First-principles data

formula	symmetry	case	functional	remark	result
TaNb5W	Cm	-	PET-OMAD-S (machine-learned potential)	-	cell volume per atom 17.3 Å³ per atom
HfSn2PtSe8	P3m1, No. 156	Nb at the Sn position (site 1 of 2), 1/6 substitution	rev-vdW-DF2	doubtful	substitutional energy -1.21 eV
TaPt4Zn3	P4/mmm, No. 123	-	HSE06 hybrid DFT	-	formation energy per atom -0.74 eV per atom
La2Sn5	P2/m	Ba substituting for La (12-fold site), 1 in 8	r2SCAN meta-GGA	-	N(E) within ~0.4 eV of EF 0.470 states/eV per atom
ScAl5N6	P31m	(10-10) surface, 9.6 Å film	HLE16	-	valence band maximum below the vacuum level 6.93 eV
Nb4N5	I4/m, No. 87	(110)-oriented surface, film 19.3 angstroms in thickness	r2SCAN meta-GGA	-	work function φ 3.41 eV
WMo4Se10	Cm, No. 8	-	r2SCAN+D3(BJ)	-	hole effective mass (harmonic mean over directions) 0.880 m0
YPt2GaSi	P4/nmm, No. 129	(100)-oriented surface, film 4.1 angstroms in thickness	BEEF-vdW	-	theoretical bandgap energy 0.00 eV
MgZn2	C2/c, No. 15	(001)-oriented surface, film 7.2 angstroms in thickness	DFT-LDA	doubtful: it includes the strain energy of another functional's geometry	surface formation energy 0.59 J m-2
PtCu3	Pm-3m, No. 221	As at the Pt position, 1/8 substitution	DFT (PBEsol)	-	N(E) within ~0.4 eV of EF 0.360 states/eV per atom
TiRhAs	Pnma, No. 62	Zr at the Ti position, doped with 12.5% zirconium	HSE06 hybrid DFT	doubtful: the k-mesh, or the interpolation on it, may be too coarse	N(E) within ~0.4 eV of EF 0.212 states/eV per atom
NiSnSb2	P3m1, No. 156	-	HSE06 hybrid DFT	-	N(E) within ~0.2 eV of EF 0.372 states/eV per atom; average vF 8.045 10⁵ m/s
Ir5Ge7	I4mm, No. 107	-	r2SCAN meta-GGA	-	N(E) within ~0.4 eV of EF 0.375 states/eV per atom
Ta3Mo4	R-3m	-	PET-OMat-S (machine-learned potential)	-	cell volume per atom 16.7 Å³ per atom
Ba2SrReO6	C2/m, No. 12	(010)-oriented surface, film 11.9 angstroms in thickness	MACE-MPA-0 (machine-learned potential)	-	surface formation energy 0.72 J m-2
SrPdZnGa	R3m, No. 160	neutral Pd-on-Ga antisite defect, pure-element reservoirs, 32-atom supercell	r2SCAN+SOC	doubtful: it includes the strain energy of another functional's geometry	E_form -0.10 eV
Pb2SeTe	Pmn21, No. 31	(010)-oriented surface, film 12.6 angstroms in thickness	r2SCAN meta-GGA	doubtful: the cell's symmetry or starting geometry may have kept it from a lower structure	valence band maximum below the vacuum level 4.59 eV
BaMnAs2O8	C2/m, No. 12	(110)-oriented surface, film 8.9 angstroms in thickness	r2SCAN meta-GGA	not the ground state	surface formation energy 0.97 J m-2
Fe4Pt2Pd2Ni	-	(100) slab, ca. 11 Å thick, in the ordered crystal's own setting, outermost Pd sites occupied by Co	r2SCAN meta-GGA	-	net spin moment 1.78 μB/atom
ThCr2Si2-type SrRh2As2	-	(100)-oriented surface, film 8.1 angstroms in thickness	HSE06 hybrid DFT	-	theoretical bandgap energy 0.00 eV
InGaAl2N4	Amm2, No. 38	O at the N position (next to 2 Al and 2 Ga), 1/32 substitution	r2SCAN meta-GGA	-	substitutional energy -0.99 eV
Fe2Pt3	Fdd2, No. 43	(010)-oriented surface, film 6.5 angstroms in thickness	HSE06 hybrid DFT	-	theoretical bandgap energy 0.00 eV
MgGa2SnN4	Pm, No. 6	neutral Ga vacancy (site 2 of 2), 32-atom simulation cell	MS-PBEl	-	total spin magnetic moment of the cell 3 μ_B; highest spin magnetic moment among all atomic sites 0.569 μ_B
CdHgGeSiP4	I-4, No. 82	-	GW (G₀W₀@HSE06)	-	theoretical bandgap energy 1.96 eV